First-principles data

* Li6VCl8 in Fm-3m, #225, neutral Va_{Cl} (6-fold site), 30-atom host supercell: BLYP net spin moment of the cell 7 μB, largest spin moment on one atom 2.438 μB
* Al2PAs in P3m1, #156, Zn_{Al} (site 3 of 6), site fraction 1/24: r2SCAN meta-GGA (remark: doubtful: the moment doesn't fit the electron count, so bands are partly filled on this k-mesh) net spin moment of the cell 0.556 μB, largest spin moment on one atom 0.065 μB
* Hf3ZrSe8 in P-3m1, #164, neutral Va_{Hf} (site 2 of 2), 36-atom host supercell: DFT-LDA (remark: doubtful) net spin moment of the cell 0.000 μB, largest spin moment on one atom 0.000 μB
* demicheleite-(Br) (BiSBr), neutral S_{Br}, 24-atom host supercell: PBE+D3(BJ) net spin moment of the cell 0.999 μB, largest spin moment on one atom 0.410 μB
* Ga2SeS in P63mc, neutral Se-on-Ga antisite (next to 1 Ga and 3 Se), under -1.5% of biaxial strain in the (0001) plane, 32-atom cell: DFT-LDA (remark: doubtful) net spin moment of the cell 0.058 μB, largest spin moment on one atom 0.007 μB
* RbH in I4/mmm, neutral Rb vacancy, under -2% of biaxial strain in the (001) plane, 32-atom cell: HSE06 hybrid DFT (remark: doubtful) net spin moment of the cell 1 μB
* In4GaP5 in Cm, neutral In-on-P antisite (site 1 of 5), 30-atom cell: r2SCAN meta-GGA (remark: doubtful) net spin moment of the cell 0.124 μB, largest spin moment on one atom 0.008 μB
* Na4SnO4 in P-1, #2, neutral Va_{Sn}, 36-atom host supercell: GGA-PBEsol net spin moment of the cell 4 μB, largest spin moment on one atom 0.892 μB
* Ge7Si in P3m1, neutral Ge vacancy (site 2 of 7), 32-atom cell: DFT-LDA (remark: doubtful) net spin moment of the cell 0.000 μB
* Na4MnN2S in P4/mmm, neutral Na vacancy (10-fold site), 32-atom cell: DFT-LDA (remark: doubtful) net spin moment of the cell 0.000 μB
* RbNaH2O2 in Pm, F substituting for O (5-fold site), under +1% of biaxial strain in the (001) plane (on the ordered crystal's own axes), 25% F: PBE+D3(BJ) (remark: doubtful) net spin moment of the cell 0.000 μB, largest spin moment on one atom 0.000 μB
* GaAlP2 in R3m, #160, S_{P} (next to 3 Al and 1 P), site fraction 1/14: r2SCAN meta-GGA net spin moment of the cell 1 μB, largest spin moment on one atom 0.284 μB